Relaxed structures from a DFT study of Ta(CH3O)(NH2) adsorbed on N-terminated ε-TaN(10-11)

They can include metastable forms and reference structures, such as a clean host or a free molecule. Learned potentials proposed many of the starting structures, and made any amorphous part.

A slab (CH5N49OTa49), relaxed in rev-vdW-DF2 with the first 56 atoms held:
105
Lattice="10.7408 0 0 0 10.4199 0 0 0 27.5" pbc="T T F"
N 3.712 1.023 6
N 9.083 3.628 6
N 3.712 6.233 6
N 9.083 8.838 6
Ta 5.541 0 6.553
Ta 0.17 2.605 6.553
Ta 5.541 5.21 6.553
Ta 0.17 7.815 6.553
Ta 2.224 0 6.961
N 7.594 0.559 6.961
Ta 7.594 2.605 6.961
N 2.224 3.164 6.961
Ta 2.224 5.21 6.961
N 7.594 5.769 6.961
Ta 7.594 7.815 6.961
N 2.224 8.374 6.961
Ta 9.648 0 7.369
Ta 4.277 2.605 7.369
Ta 9.648 5.21 7.369
Ta 4.277 7.815 7.369
N 0.735 1.023 7.922
N 6.106 3.628 7.922
N 0.735 6.233 7.922
N 6.106 8.838 7.922
N 5.292 1.023 8.447
N 10.662 3.628 8.447
N 5.292 6.233 8.447
N 10.662 8.838 8.447
Ta 7.12 0 9
Ta 1.75 2.605 9
Ta 7.12 5.21 9
Ta 1.75 7.815 9
Ta 3.803 0 9.408
N 9.174 0.559 9.408
Ta 9.174 2.605 9.408
N 3.803 3.164 9.408
Ta 3.803 5.21 9.408
N 9.174 5.769 9.408
Ta 9.174 7.815 9.408
N 3.803 8.374 9.408
Ta 0.486 0 9.816
Ta 5.857 2.605 9.816
Ta 0.486 5.21 9.816
Ta 5.857 7.815 9.816
N 2.315 1.023 10.369
N 7.685 3.628 10.369
N 2.315 6.233 10.369
N 7.685 8.838 10.369
N 6.872 1.023 10.894
N 1.501 3.628 10.894
N 6.872 6.233 10.894
N 1.501 8.838 10.894
Ta 8.7 0 11.447
Ta 3.33 2.605 11.447
Ta 8.7 5.21 11.447
Ta 3.33 7.815 11.447
N 5.379 3.153 11.847
N 0.022 5.774 11.832
Ta 5.396 10.396 11.85
N 0.016 0.561 11.858
Ta 0.023 2.6 11.861
Ta 5.386 5.196 11.851
Ta 0.019 7.807 11.854
N 5.382 8.357 11.86
Ta 2.074 0.003 12.268
Ta 7.43 2.595 12.262
Ta 2.074 5.197 12.28
Ta 7.436 7.821 12.268
N 3.916 1.012 12.789
N 9.252 3.623 12.784
N 3.897 6.223 12.81
N 9.273 8.84 12.806
N 8.422 1.011 13.34
N 8.401 6.222 13.341
N 3.037 8.813 13.335
N 3.06 3.587 13.355
Ta 10.346 0.034 13.94
Ta 4.986 2.594 13.921
Ta 10.27 5.24 13.866
Ta 4.987 7.805 13.938
N 1.654 0.595 14.333
Ta 1.527 2.603 14.307
N 6.997 3.156 14.337
Ta 6.858 5.179 14.253
N 1.598 5.779 14.318
Ta 1.492 7.832 14.278
N 7.008 8.404 14.321
Ta 6.879 10.415 14.272
Ta 3.733 0.024 14.598
Ta 9.08 2.663 14.59
Ta 9.104 7.859 14.607
Ta 3.71 5.168 14.696
N 5.42 6.177 15.136
N 5.38 0.962 15.168
N 0.018 8.832 15.152
N 10.727 3.656 15.281
Ta 1.014 5.071 16.245
N 3.073 5.481 16.753
H 3.336 6.424 17.065
H 3.485 4.806 17.405
O 0.312 5.004 17.996
C 10.349 5.188 19.194
H 9.764 6.121 19.155
H 9.66 4.343 19.357
H 0.31 5.242 20.042

A slab (CH5N49OTa49), relaxed in rev-vdW-DF2 with the first 56 atoms held:
105
Lattice="10.7408 0 0 0 10.4199 0 0 0 27.5" pbc="T T F"
N 3.712 1.023 6
N 9.083 3.628 6
N 3.712 6.233 6
N 9.083 8.838 6
Ta 5.541 0 6.553
Ta 0.17 2.605 6.553
Ta 5.541 5.21 6.553
Ta 0.17 7.815 6.553
Ta 2.224 0 6.961
N 7.594 0.559 6.961
Ta 7.594 2.605 6.961
N 2.224 3.164 6.961
Ta 2.224 5.21 6.961
N 7.594 5.769 6.961
Ta 7.594 7.815 6.961
N 2.224 8.374 6.961
Ta 9.648 0 7.369
Ta 4.277 2.605 7.369
Ta 9.648 5.21 7.369
Ta 4.277 7.815 7.369
N 0.735 1.023 7.922
N 6.106 3.628 7.922
N 0.735 6.233 7.922
N 6.106 8.838 7.922
N 5.292 1.023 8.447
N 10.662 3.628 8.447
N 5.292 6.233 8.447
N 10.662 8.838 8.447
Ta 7.12 0 9
Ta 1.75 2.605 9
Ta 7.12 5.21 9
Ta 1.75 7.815 9
Ta 3.803 0 9.408
N 9.174 0.559 9.408
Ta 9.174 2.605 9.408
N 3.803 3.164 9.408
Ta 3.803 5.21 9.408
N 9.174 5.769 9.408
Ta 9.174 7.815 9.408
N 3.803 8.374 9.408
Ta 0.486 0 9.816
Ta 5.857 2.605 9.816
Ta 0.486 5.21 9.816
Ta 5.857 7.815 9.816
N 2.315 1.023 10.369
N 7.685 3.628 10.369
N 2.315 6.233 10.369
N 7.685 8.838 10.369
N 6.872 1.023 10.894
N 1.501 3.628 10.894
N 6.872 6.233 10.894
N 1.501 8.838 10.894
Ta 8.7 0 11.447
Ta 3.33 2.605 11.447
Ta 8.7 5.21 11.447
Ta 3.33 7.815 11.447
Ta 0.026 2.581 11.85
N 0.009 5.758 11.847
N 5.392 8.379 11.832
N 0.011 0.542 11.86
N 5.386 3.166 11.858
Ta 5.393 5.205 11.861
Ta 0.015 7.801 11.851
Ta 5.389 10.412 11.854
Ta 2.066 0.006 12.268
Ta 7.445 2.608 12.268
Ta 2.059 5.2 12.262
Ta 7.444 7.803 12.28
N 3.902 1.025 12.806
N 9.287 3.617 12.789
N 3.882 6.229 12.784
N 9.267 8.828 12.811
N 8.407 0.998 13.335
N 3.051 3.616 13.34
N 3.03 8.826 13.341
N 8.43 6.192 13.355
Ta 4.975 2.639 13.94
Ta 10.356 5.199 13.921
Ta 4.899 7.844 13.866
Ta 10.357 10.41 13.938
Ta 6.862 0.017 14.278
N 1.637 0.589 14.321
Ta 1.508 2.6 14.272
N 7.025 3.2 14.333
Ta 6.898 5.207 14.307
N 1.626 5.761 14.337
Ta 1.487 7.784 14.254
N 6.968 8.384 14.318
Ta 3.733 0.044 14.607
Ta 9.103 2.629 14.598
Ta 3.709 5.267 14.589
Ta 9.079 7.774 14.696
N 0.049 8.781 15.136
N 5.389 1.017 15.152
N 0.009 3.567 15.168
N 5.356 6.26 15.28
Ta 6.382 7.676 16.246
N 8.441 8.086 16.754
H 8.703 9.029 17.066
H 8.854 7.412 17.406
O 5.669 7.594 17.991
H 4.346 8.675 19.145
H 4.189 6.892 19.236
C 4.905 7.726 19.16
H 5.562 7.713 20.044

A slab (CH5N49OTa49), relaxed in rev-vdW-DF2 with the first 56 atoms held:
105
Lattice="10.7408 0 0 0 10.4199 0 0 0 27.5" pbc="T T F"
N 3.712 1.023 6
N 9.083 3.628 6
N 3.712 6.233 6
N 9.083 8.838 6
Ta 5.541 0 6.553
Ta 0.17 2.605 6.553
Ta 5.541 5.21 6.553
Ta 0.17 7.815 6.553
Ta 2.224 0 6.961
N 7.594 0.559 6.961
Ta 7.594 2.605 6.961
N 2.224 3.164 6.961
Ta 2.224 5.21 6.961
N 7.594 5.769 6.961
Ta 7.594 7.815 6.961
N 2.224 8.374 6.961
Ta 9.648 0 7.369
Ta 4.277 2.605 7.369
Ta 9.648 5.21 7.369
Ta 4.277 7.815 7.369
N 0.735 1.023 7.922
N 6.106 3.628 7.922
N 0.735 6.233 7.922
N 6.106 8.838 7.922
N 5.292 1.023 8.447
N 10.662 3.628 8.447
N 5.292 6.233 8.447
N 10.662 8.838 8.447
Ta 7.12 0 9
Ta 1.75 2.605 9
Ta 7.12 5.21 9
Ta 1.75 7.815 9
Ta 3.803 0 9.408
N 9.174 0.559 9.408
Ta 9.174 2.605 9.408
N 3.803 3.164 9.408
Ta 3.803 5.21 9.408
N 9.174 5.769 9.408
Ta 9.174 7.815 9.408
N 3.803 8.374 9.408
Ta 0.486 0 9.816
Ta 5.857 2.605 9.816
Ta 0.486 5.21 9.816
Ta 5.857 7.815 9.816
N 2.315 1.023 10.369
N 7.685 3.628 10.369
N 2.315 6.233 10.369
N 7.685 8.838 10.369
N 6.872 1.023 10.894
N 1.501 3.628 10.894
N 6.872 6.233 10.894
N 1.501 8.838 10.894
Ta 8.7 0 11.447
Ta 3.33 2.605 11.447
Ta 8.7 5.21 11.447
Ta 3.33 7.815 11.447
N 5.379 3.153 11.847
N 0.022 5.774 11.832
Ta 5.396 10.396 11.85
N 0.016 0.561 11.858
Ta 0.023 2.6 11.861
Ta 5.386 5.196 11.851
Ta 0.019 7.807 11.854
N 5.382 8.357 11.86
Ta 2.074 0.003 12.268
Ta 7.43 2.595 12.262
Ta 2.074 5.197 12.28
Ta 7.436 7.821 12.268
N 3.916 1.012 12.789
N 9.252 3.623 12.784
N 3.897 6.223 12.81
N 9.273 8.84 12.806
N 8.422 1.011 13.34
N 8.401 6.221 13.341
N 3.037 8.813 13.335
N 3.06 3.587 13.355
Ta 10.346 0.034 13.94
Ta 4.986 2.594 13.921
Ta 10.27 5.239 13.866
Ta 4.987 7.805 13.938
N 1.654 0.595 14.333
Ta 1.528 2.602 14.307
N 6.997 3.156 14.337
Ta 6.858 5.179 14.254
N 1.598 5.779 14.318
Ta 1.492 7.832 14.278
N 7.008 8.404 14.321
Ta 6.879 10.415 14.272
Ta 3.733 0.024 14.598
Ta 9.08 2.663 14.59
Ta 9.104 7.859 14.607
Ta 3.709 5.169 14.696
N 5.42 6.177 15.136
N 5.38 0.962 15.168
N 0.018 8.832 15.152
N 10.727 3.655 15.28
Ta 1.013 5.071 16.245
N 3.072 5.481 16.754
H 3.335 6.425 17.065
H 3.484 4.807 17.405
O 0.309 5.003 17.995
H 9.701 6.077 19.126
C 10.338 5.18 19.19
H 9.698 4.303 19.378
H 0.296 5.298 20.034

A slab (CH5N49OTa49), relaxed in rev-vdW-DF2 with the first 56 atoms held:
105
Lattice="10.7408 0 0 0 10.4199 0 0 0 27.5" pbc="T T F"
N 3.712 1.023 6
N 9.083 3.628 6
N 3.712 6.233 6
N 9.083 8.838 6
Ta 5.541 0 6.553
Ta 0.17 2.605 6.553
Ta 5.541 5.21 6.553
Ta 0.17 7.815 6.553
Ta 2.224 0 6.961
N 7.594 0.559 6.961
Ta 7.594 2.605 6.961
N 2.224 3.164 6.961
Ta 2.224 5.21 6.961
N 7.594 5.769 6.961
Ta 7.594 7.815 6.961
N 2.224 8.374 6.961
Ta 9.648 0 7.369
Ta 4.277 2.605 7.369
Ta 9.648 5.21 7.369
Ta 4.277 7.815 7.369
N 0.735 1.023 7.922
N 6.106 3.628 7.922
N 0.735 6.233 7.922
N 6.106 8.838 7.922
N 5.292 1.023 8.447
N 10.662 3.628 8.447
N 5.292 6.233 8.447
N 10.662 8.838 8.447
Ta 7.12 0 9
Ta 1.75 2.605 9
Ta 7.12 5.21 9
Ta 1.75 7.815 9
Ta 3.803 0 9.408
N 9.174 0.559 9.408
Ta 9.174 2.605 9.408
N 3.803 3.164 9.408
Ta 3.803 5.21 9.408
N 9.174 5.769 9.408
Ta 9.174 7.815 9.408
N 3.803 8.374 9.408
Ta 0.486 0 9.816
Ta 5.857 2.605 9.816
Ta 0.486 5.21 9.816
Ta 5.857 7.815 9.816
N 2.315 1.023 10.369
N 7.685 3.628 10.369
N 2.315 6.233 10.369
N 7.685 8.838 10.369
N 6.872 1.023 10.894
N 1.501 3.628 10.894
N 6.872 6.233 10.894
N 1.501 8.838 10.894
Ta 8.7 0 11.447
Ta 3.33 2.605 11.447
Ta 8.7 5.21 11.447
Ta 3.33 7.815 11.447
N 5.39 3.179 11.835
Ta 5.384 5.213 11.847
Ta 0.027 7.788 11.85
N 0.016 0.551 11.852
Ta 0.014 2.594 11.856
N 0.007 5.752 11.864
N 5.386 8.374 11.855
Ta 5.395 10.416 11.858
Ta 7.444 2.598 12.258
Ta 2.057 5.212 12.27
Ta 7.441 7.808 12.271
Ta 2.073 10.415 12.271
N 3.902 1.032 12.789
N 9.265 3.626 12.795
N 3.895 6.237 12.805
N 9.286 8.819 12.789
N 8.446 0.97 13.329
N 3.026 3.618 13.335
N 8.386 6.189 13.349
N 3.062 8.829 13.353
Ta 4.913 2.676 13.871
Ta 10.333 5.186 13.947
Ta 4.989 7.846 13.938
Ta 10.375 10.396 13.92
N 6.973 3.166 14.233
Ta 6.904 0.005 14.281
N 1.657 0.575 14.335
Ta 1.484 2.586 14.278
N 1.619 5.792 14.322
Ta 1.511 7.802 14.266
N 7.031 8.411 14.334
Ta 6.906 5.219 14.424
Ta 3.77 0.087 14.591
Ta 3.718 5.255 14.601
Ta 9.103 7.832 14.595
Ta 9.069 2.537 14.659
N 10.732 3.54 15.168
N 5.319 6.255 15.173
N 0.017 8.772 15.159
N 5.423 1.108 15.283
Ta 6.687 2.494 16.23
N 6.957 4.597 16.604
H 7.858 4.798 17.049
H 6.221 5.11 17.1
O 6.949 1.667 17.9
H 8.439 0.463 18.663
H 6.765 10.262 18.837
C 7.393 0.747 18.863
H 7.327 1.197 19.866

A slab (CH5N49OTa49), relaxed in rev-vdW-DF2 with the first 56 atoms held:
105
Lattice="10.7408 0 0 0 10.4199 0 0 0 27.5" pbc="T T F"
N 3.712 1.023 6
N 9.083 3.628 6
N 3.712 6.233 6
N 9.083 8.838 6
Ta 5.541 0 6.553
Ta 0.17 2.605 6.553
Ta 5.541 5.21 6.553
Ta 0.17 7.815 6.553
Ta 2.224 0 6.961
N 7.594 0.559 6.961
Ta 7.594 2.605 6.961
N 2.224 3.164 6.961
Ta 2.224 5.21 6.961
N 7.594 5.769 6.961
Ta 7.594 7.815 6.961
N 2.224 8.374 6.961
Ta 9.648 0 7.369
Ta 4.277 2.605 7.369
Ta 9.648 5.21 7.369
Ta 4.277 7.815 7.369
N 0.735 1.023 7.922
N 6.106 3.628 7.922
N 0.735 6.233 7.922
N 6.106 8.838 7.922
N 5.292 1.023 8.447
N 10.662 3.628 8.447
N 5.292 6.233 8.447
N 10.662 8.838 8.447
Ta 7.12 0 9
Ta 1.75 2.605 9
Ta 7.12 5.21 9
Ta 1.75 7.815 9
Ta 3.803 0 9.408
N 9.174 0.559 9.408
Ta 9.174 2.605 9.408
N 3.803 3.164 9.408
Ta 3.803 5.21 9.408
N 9.174 5.769 9.408
Ta 9.174 7.815 9.408
N 3.803 8.374 9.408
Ta 0.486 0 9.816
Ta 5.857 2.605 9.816
Ta 0.486 5.21 9.816
Ta 5.857 7.815 9.816
N 2.315 1.023 10.369
N 7.685 3.628 10.369
N 2.315 6.233 10.369
N 7.685 8.838 10.369
N 6.872 1.023 10.894
N 1.501 3.628 10.894
N 6.872 6.233 10.894
N 1.501 8.838 10.894
Ta 8.7 0 11.447
Ta 3.33 2.605 11.447
Ta 8.7 5.21 11.447
Ta 3.33 7.815 11.447
Ta 0.026 2.581 11.85
N 0.009 5.758 11.847
N 5.392 8.379 11.832
N 0.011 0.542 11.86
N 5.386 3.166 11.858
Ta 5.393 5.206 11.861
Ta 0.015 7.801 11.851
Ta 5.389 10.412 11.854
Ta 2.066 0.006 12.268
Ta 7.445 2.608 12.268
Ta 2.059 5.2 12.262
Ta 7.444 7.802 12.28
N 3.903 1.025 12.805
N 9.287 3.617 12.789
N 3.881 6.229 12.784
N 9.267 8.828 12.81
N 8.407 0.998 13.335
N 3.052 3.616 13.34
N 3.03 8.827 13.341
N 8.43 6.192 13.355
Ta 4.975 2.639 13.94
Ta 10.356 5.199 13.921
Ta 4.899 7.844 13.865
Ta 10.357 10.41 13.938
Ta 6.862 0.017 14.278
N 1.637 0.59 14.321
Ta 1.508 2.601 14.272
N 7.025 3.2 14.333
Ta 6.897 5.208 14.307
N 1.626 5.761 14.337
Ta 1.488 7.784 14.253
N 6.968 8.384 14.318
Ta 3.733 0.044 14.606
Ta 9.103 2.629 14.598
Ta 3.71 5.269 14.59
Ta 9.08 7.773 14.696
N 0.05 8.782 15.136
N 5.388 1.018 15.152
N 0.009 3.567 15.168
N 5.356 6.262 15.283
Ta 6.382 7.682 16.243
N 8.443 8.085 16.753
H 8.708 9.028 17.067
H 8.852 7.409 17.404
O 5.669 7.653 17.991
H 4.417 8.865 19.093
C 4.96 7.91 19.173
H 4.233 7.103 19.358
H 5.655 7.964 20.027
